{"formula": "monolayer of MoS2, then modified (S replaced by 2 O: 2.9 per nm²)", "case": "recoil ejection of SO from the surface, centre-of-mass kick of 2.449 eV on SO along the outward normal, anchored by 2 S-O bonds, S 0.87 Å under the highest atom, 1.40 nm² cell, 0 K, one trajectory, fragment defined as the kicked atoms plus attached ligands, excluding any that came off", "xc": "r²SCAN molecular dynamics", "remark": "may be off, as the trajectory didn't conserve energy well", "kinetic energy of the departing fragment along the normal (at 469.8 fs) [eV]": 0.15, "kinetic energy of the departing fragment along the normal (at 556.8 fs) [eV]": 0.07}
{"formula": "Be+Sn co-substituted GaN in the zinc blende structure (cation site fractions: Be 8.33%, Sn 8.33%)", "case": "zero pressure, one Ga40Be4Sn4N48 SQS", "xc": "DFT-LDA", "remark": "not checked against measurements", "lattice constant a [Å]": 4.453}
{"formula": "non-crystalline In2O3", "case": "reaction In-O + H2 → In-H + H-O of one molecule with one In-O bond, for one 2.13 Å bond chosen for a low-energy transition state, attacked In bonded to 5 O, leaving O bonded to 4 In at 102°, 112° and 141° to that bond", "xc": "PBE0-D3(BJ) on r²SCAN+rVV10 geometries", "remark": "the same calculation in r2SCAN+rVV10 missed its lab check on reaction energies; a learned potential made the glass; other bonds change too; the search is unsure in glasses with a metal; reducing the cations instead may be far more favourable; includes a lasting rearrangement of the glass", "reaction energy (from the free gas and the empty glass, negative if favourable) [eV]": 0.28}
{"formula": "near-interface H_i at the GaN(1-100)/Si3N4 interface", "case": "1.3 Å into the amorphous Si3N4 from interface 2, bonded to 1 N at charge +1, bonded to 1 Si at charge -1, Fermi level at the VBM of GaN, against H2 molecules", "xc": "HISS", "remark": "one site in one model; its depth differs with its charge; not checked against measurements", "formation energy (charge +1) [eV]": -3.71}
{"formula": "amorphous indium gallium zinc oxide with an atomic ratio of In:Ga:Zn = 2:1:3", "case": "H atom (neighbours Ga at 1.67 Å (which has 3 O), Zn at 1.73 Å (3 O); nearest O at 2.69 and 2.84 Å) at an O vacancy holding one H (charge -1; as H on metal; the missing O was bonded to 1 Ga and 3 Zn; nearest metals Ga at 1.8 Å, Zn at 1.9 Å, Zn at 2.5 Å, Zn at 2.9 Å and Zn at 3.3 Å)", "xc": "LAK on r²SCAN geometries", "remark": "such values missed their lab check, which had only other elements; a learned potential made the glass; it may ionize in a larger cell; metals trap two of the electrons, and in HSE06 such forms are almost never as stable as charge +1", "quadrupole coupling C_Q of ²H [MHz]": 0.062, "field-gradient asymmetry η": 0.47}
{"formula": "amorphous In-Ga oxide (In:Ga = 1:5)", "case": "O atom (bonded to 2 In and 1 Ga; 3.76 Å from the defect) at interstitial H (charge +1; as a hydroxyl; nearest metals Ga at 2.4 Å, Ga at 2.5 Å, Ga at 2.6 Å, In at 2.8 Å and Ga at 2.8 Å)", "xc": "LAK on r²SCAN geometries", "remark": "such values missed their lab check; a learned potential made the glass", "quadrupole coupling C_Q of ¹⁷O [MHz]": 5.17}
{"formula": "substrate-free HfO2 film with a thickness of 8 cation layers, cut parallel to the (101) plane of the polar Pca21 crystal", "case": "P along [001], double-sided H2O adsorption (1 per face) with 1 H⁺ removed at P+ and re-adsorbed at P−, all per 36 Å² cell", "xc": "HSE06 on r²SCAN+rVV10 geometries", "remark": "not checked against measurements; the bare film is only metastable; sensitive to the arrangement of H", "change in ionisation energy from the bare film (from the bulk band edge, mean of both faces) [eV]": -0.28}
{"formula": "adsorbate-free Rh(111)", "case": "band of the C-C stretch of CH3 bonded to C (one mode per cell) at the reacting site before the step Et* + H* → C2H6 (earlier: C2H6 dissociates at a bond to H), lateral cell size 1.0 nm²", "xc": "GGA-PBEsol", "mean length of the stretching bonds [Å]": 1.511}
{"formula": "an O vacancy near the interface of SiO2 on Ge(001)", "case": "0.5 Å into the amorphous SiO2 from interface 1, total charge 0, reaction: Si-Ge + H2O → Si-OH + H-Ge", "xc": "r2SCAN meta-GGA", "remark": "one path at one site in one model; may include a change elsewhere in the stack; more than one step, with one saddle converged; not checked against measurements", "forward barrier [eV]": 1.05, "reverse barrier [eV]": 1.35}
{"formula": "gas-phase dissociative electron attachment e⁻ + AsCl2(NEt2) → AsCl(NEt2)⁻ + Cl", "xc": "CCSD(T)//ωB97X-D3(BJ)", "remark": "not checked against measurements", "thermochemical threshold energy at 0 K [eV]": 1.83}
{"formula": "cuprite (dicopper oxide)", "case": "vacancy–Cl defect pair (V_Cu–Cl_O), charge 0, atom: Cu with 1 O at 1.85 Å and 1 Cl at 2.15 Å, 2.1 Å from the defect", "xc": "r2SCAN meta-GGA", "Bader charge of Cu (ground state) [e]": 0.50, "change in the Bader charge of Cu (from the perfect crystal) [e]": -0.05}
{"formula": "zinc-blende SiGe", "sg": "F-43m", "case": "interstitial Co, an ordered alloy, charge 0, spin 3/2, about Td symmetry, nucleus: Si with 4 Ge at 2.41 to 2.44 Å and 1 Co at 2.44 Å, 2.44 Å from the atom with the most spin, mean of 4 alike", "xc": "HSE06 hybrid DFT", "remark": "the isotropic part lacks core polarization", "principal ²⁹Si hyperfine value (smallest in size) [MHz]": -10.3, "principal ²⁹Si hyperfine value (middle in size) [MHz]": -11.4, "principal ²⁹Si hyperfine value (largest in size) [MHz]": -11.4}